DFT results

When Hf0.5Zr0.5O2, o-phase, Pbca, antipolar (film constrained in plane to the (001) net of the polar phase, biaxially strained by -2%, own lowest-energy orientation, alloy modeled by one Hf16Zr16O64 SQS) is calculated with r2SCAN+rVV10 (remark: not checked against measurements), the calculated band gap is 4.47 eV.

When a bilayer of α-In2Se3 (fourfold side up) on α-In2Se3 (fourfold side down) in AbBcA BcAaB stacking (sites lettered from the bottom, anions in capitals) is calculated with HSE06 on r2SCAN+rVV10 geometries (remark: not checked against measurements), the calculated band gap is 1.37 eV.

We ran DFT (LDA) on t-phase ZrO2 (space group P42/nmc) with 12.5 cation% Te (zero stress, one Zr28Te4O64 special quasirandom structure (SQS)) (remark: not checked against measurements) and found that its calculated band gap (counting any defect levels) is 3.08 eV.

We ran HSE06 on r2SCAN+rVV10 geometries on polar orthorhombic (Pca21) ZrO2 with Ge on 6.25% of the cation sites ((001) film, -1% biaxial strain, one Zr30Ge2O64 SQS) (remark: not checked against measurements) and found that its calculated band gap (counting any defect levels) is 5.41 eV.

We ran HSE06 on r2SCAN+rVV10 geometries on perovskite SrTiO3 with 1 La for Sr and 1 Li for Sr in 4 formula units (lowest arrangement found, stress-free, space group Cm) (remark: not checked against measurements) and found that its calculated band gap is 3.85 eV.

When wurtzite GaN with 33.3% Gd on the cation sublattice ((0001) film, +3% biaxial strain, one Ga32Gd16N48 SQS) is calculated with r2SCAN+rVV10 (remark: the same calculation in HSE06 missed its lab check; 4f levels left out), the calculated band gap (counting any defect levels) is 1.84 eV.

We ran HSE06 on r2SCAN+rVV10 geometries on orthorhombic Pca21 HfO2 in which Al takes 12.5% of the metal sites by filling one adjacent metal plane after another normal to the a axis and 3.12% of the O atoms are removed to balance the charge (Hf28Al4O62 cell at zero stress, most favorable ferroelectric switching path found without constraints in 32 formula units) and found that its calculated band gap (at the transition state) is 5.93 eV.

We ran HSE06 on r2SCAN+rVV10 geometries on a vdW heterojunction of 1L ZrS2 on 1L GaSe with antiparallel AbbA-CbA stacking order (registry given bottom first, anions in caps, strained to a shared lattice constant a) (remark: not checked against measurements) and found that its calculated band gap is 1.24 eV.

When Hf0.5Zr0.5O2 + 6.25 at.% Si (cation basis), orthorhombic Pbca, antipolar (film constrained in plane to the (111) net of the polar phase, biaxially strained by +3%, own lowest-energy orientation, alloy modeled by one Hf15Zr15Si2O64 SQS) is calculated with DFT (r2SCAN) (remark: not checked against measurements), the calculated band gap (counting any defect levels) is 4.01 eV.

When layered hexagonal (held flat) ZnO (clamped to the wurtzite phase's (0001) plane at -3% biaxial strain) is calculated with DFT (LDA) (remark: the same calculation in HSE06 missed its lab check), the calculated band gap is 1.04 eV.

We ran hybrid DFT (HSE06) on wurtzite ZnO:Mg with 25% cation substitution and Mg columns running along the c axis (Zn36Mg12O48 periodic cell, no epitaxial constraint, relaxed lattice) (remark: this method missed its lab check) and found that its calculated band gap (counting any defect levels) is 3.08 eV.

When monolayer Bi2Se3 on a polar monolayer of α-In2Se3 (1×1 on 1×1 cells, the polar layer strained to fit, the polar layer's dipole towards Bi2Se3, which lies on its fourfold side) is calculated with rev-vdW-DF2 (remark: not checked against measurements), the calculated band gap is 0.22 eV.